Simulation summary

When hexagonal BiRb3 is calculated with r2SCAN+rVV10, the electron DOS mass is 0.11 m₀, the minimum directional electron effective mass is 0.08 m₀, the electron effective mass in the heaviest direction is 0.14 m₀, the energy separation to the next conduction band at the CBM is 2.16 eV, the density of states effective mass of holes mdh is 6.83 m₀ and the hole effective mass in the lightest direction is 2.47 m₀.
We ran r²SCAN on Hf2NZr (space group P6_3/mmc) and found that its crystal density is 10.98 g/cm^3, its formation energy with respect to competing phases is 79 meV/atom and its DOS at the Fermi level is 0.84 per eV per atom.
When Cl4O5W2Zn (space group I-4m2) is calculated with r2SCAN+D4, the magnetic moment is 0.00 μ_B/atom.
We ran r2SCAN+rVV10 on CuS (space group P4_2/mmc) and found that its magnetic moment is 0.00 μ_B/atom.
We ran HSE on SrYAgS3 (space group C2/m) and found that its calculated smallest valence-to-conduction band separation at the same k-point is 1.83 eV.
We ran r2SCAN+rVV10 on GeI3Li (space group R3c) and found that its frequency of the lowest Γ-point optical mode is 4 cm-1, its highest zone-centre vibrational frequency including the LO shift is 239 cm-1 and its average polar-mode frequency ⟨ω⟩ is 4 cm-1.
We ran r²SCAN on B2NNb3 (space group Cmmm) and found that its ΔEf is -0.93 eV/atom.
We ran HSE on FrLaO2 (space group I-42d) and found that its static dielectric constant κ is 11.2.
We ran r2SCAN+rVV10 on Ba3(CN2)Cl4 (space group R-3m) and found that its atomic volume is 27.4 Å3/atom.
We ran r²SCAN on MgPd2Tl (space group Fm-3m) and found that its width of the photon-energy range with indefinite permittivity is 0.00 eV, its chroma in the L*a*b* color space is 24, its CIE L* is 76, its a* (+ red, − green) is 12, its b* is 21 and its lowest plasma energy Ep over electric-field directions is 7.44 eV.
We ran r²SCAN on ScBeC (space group P-6m2) and found that its r2SCAN resistivity of a square wire of width 8 nm at room temperature is 21.1 μΩ-cm.
We ran r2SCAN, of the electrons alone, at long wavelengths on NaSeTl (space group F-43m) and found that its n is 3.046 and its n_max − n_min is 0.000.
When ClLaO2Pd (space group Pnma) is calculated with r²SCAN, the crystal density is 5.86 g/cm^3 and the E_coh is 5.00 eV/atom.
We ran an independent-particle absorption spectrum (r2SCAN+rVV10, shifted to HSE06's gap) on Cs3OBr (space group P63/mmc) and found that its birefringence value (Δn) at λ = 589 nm is 0.024, its index of refraction at 589 nm is 1.86 and its calculated absorption onset relative to the band gap is 0.22 eV.
When AuRbTe4Y2 (space group Cmcm) is calculated with HSE, the calculated bandgap energy is 1.36 eV.
When ZrTa3C4 (space group P4/mmm) is calculated with GGA-PBEsol, the logarithmic average phonon frequency ω_log is 24.0 meV, the clean-limit London penetration depth is 38 nm, the superconducting coherence length in the clean limit is 88 nm, the superconducting gap variation over the Fermi surface is 35 % and the λep⟨(ħω)²⟩ is 1244 meV².